MoRe [P42/mmc]; DFT (r2SCAN); calculated density 15.32 g/cc; decomposition energy ΔEd (compound minus competing phases) 35 meV atom⁻¹; crystal binding energy relative to isolated atoms 6.57 eV atom⁻¹; N(EF) 0.91 per eV per atom
Y3SnN4 [Pm-3m]; DFT (r2SCAN); calculated density 6.32 g/cc; decomposition energy ΔEd (compound minus competing phases) 148 meV atom⁻¹; crystal binding energy relative to isolated atoms 5.67 eV atom⁻¹; N(EF) 0.16 per eV per atom
BaLaThCu3Bi4 [Cc]; r2SCAN+rVV10; calculated density 9.86 g/cc; decomposition energy ΔEd (compound minus competing phases) 46 meV atom⁻¹; crystal binding energy relative to isolated atoms 4.19 eV atom⁻¹
Mg2N [R-3m]; DFT (r2SCAN); calculated density 2.26 g/cc; decomposition energy ΔEd (compound minus competing phases) 156 meV atom⁻¹; crystal binding energy relative to isolated atoms 3.36 eV atom⁻¹; N(EF) 0.24 per eV per atom
TlNbSe3 [P21/c]; r2SCAN+rVV10; calculated density 6.93 g/cc; decomposition energy ΔEd (compound minus competing phases) 16 meV atom⁻¹; crystal binding energy relative to isolated atoms 4.21 eV atom⁻¹
RbAgCuTaTe4 [Ama2]; DFT (r2SCAN); calculated density 5.77 g/cc; decomposition energy ΔEd (compound minus competing phases) 0 meV atom⁻¹; crystal binding energy relative to isolated atoms 3.62 eV atom⁻¹
Ta4C3SCl [R3m]; DFT-PBEsol; calculated density 11.16 g/cc; decomposition energy ΔEd (compound minus competing phases) 34 meV atom⁻¹; N(EF) 0.21 per eV per atom
Hf2Al4C5 [R-3m]; DFT (r2SCAN); calculated density 6.73 g/cc; decomposition energy ΔEd (compound minus competing phases) 19 meV atom⁻¹; crystal binding energy relative to isolated atoms 6.47 eV atom⁻¹; N(EF) 0.16 per eV per atom